Computed values

Q: What does r²SCAN+rVV10 give for the band of the Si-O stretch of OH bonded to Si (mixed with the bend of OH bonded to Si; motion of the slab's own bonds; the 2nd highest in wavenumber of 3 such; one mode per cell) at the reacting site after the step O-HfBr3* + H → O-HfBr2* + HBr (earlier: HfBr4 binds at O-H and loses Br as HBr) on α-cristobalite SiO2(101) with 4.9 single silanols per nm² (1.6 nm² cell) (remark: such values missed their lab check in r2SCAN+rVV10; the product may have lower forms)?
A: The ω<sub>harm</sub> is 923 cm-1.

Q: What does r²SCAN+rVV10 give for the band of the in-plane vibration of H bonded to three Ir (the higher in wavenumber of 2 such; one mode per cell) at the reacting site after the step Ru(EtCp)2 → C14H17Ru* + H* (Ru(EtCp)2 dissociates at a C-H bond of an ethyl's CH3) on bare Ir(111) (1.0 nm² cell) (remark: such values missed their lab check in r2SCAN+rVV10; the product may have lower forms)?
A: The ω<sub>harm</sub> is 725 cm-1 and the vibrational wavenumber in the harmonic approximation with hydrogen exchanged for deuterium is 513 cm-1.